Formula; Functional; Remark; Result
tetragonal K2PtCl4(111) on tetragonal SnO2(100); r2SCAN+rVV10; -; "interfacial work of separation 0.403 J m⁻²; shortest distance across the interface 2.67 Å; interface dipole -0.828 eV"
body-centered tetragonal In(110) on cubic Nb3Al2C(100); r2SCAN+rVV10; -; "interfacial work of separation 2.43 J m⁻²; shortest distance across the interface 2.31 Å; work function of In minus that of Nb3Al2C 0.0764 eV"
tetragonal Ba3In2O6(001) on tetragonal HgCdTe2(001) [zincblende (100)]; r2SCAN+rVV10; -; "interfacial work of separation 0.405 J m⁻²; shortest distance across the interface 2.38 Å; interface dipole -1.30 eV"
P63/mmc AlTi4N3(0001) on P-6m2 WC(11-20); r2SCAN+rVV10; -; "interfacial work of separation 6.21 J m⁻²; shortest distance across the interface 2.31 Å; work function of AlTi4N3 minus that of WC 0.160 eV"
tetragonal RuIn3(100) on orthorhombic ZnSiN2(010); r2SCAN+rVV10; -; "interfacial work of separation 1.53 J m⁻²; shortest distance across the interface 2.17 Å; interface dipole -0.542 eV"
tetragonal MoO2(100) on orthorhombic Y3TaO7(110); r2SCAN+rVV10; this method failed a lab check: work of separation; interfacial work of separation 1.86 J m⁻²
cubic Mg2Sn(110) on orthorhombic Si2CN4(100), coincidence cell 2; r2SCAN+rVV10; -; "interfacial work of separation 1.22 J m⁻²; shortest distance across the interface 1.99 Å; interface dipole -0.733 eV"
orthorhombic Pd3Te2(110) on cubic CeO2(111); r2SCAN+rVV10; this method failed a lab check: work of separation; interfacial work of separation 0.799 J m⁻²
Fm-3m HfC(100) on Fd-3m C(100); r2SCAN+rVV10; this method failed a lab check: work of separation; interfacial work of separation 2.02 J m⁻²
cubic CsPbCl3(100) on cubic NaCl(100); r2SCAN+rVV10; -; "interfacial work of separation 0.345 J m⁻²; shortest distance across the interface 2.96 Å; interface dipole 0.0911 eV"
Fm-3m BaO(100) on F-43m LiAlSi(100); r2SCAN+rVV10; -; "interfacial work of separation 1.36 J m⁻²; shortest distance across the interface 1.81 Å; interface dipole -2.89 eV"
fcc Cu(110) on tetragonal MnIr(110); r2SCAN+rVV10; -; "interfacial work of separation 3.60 J m⁻²; shortest distance across the interface 2.38 Å; work function of Cu minus that of MnIr -0.381 eV"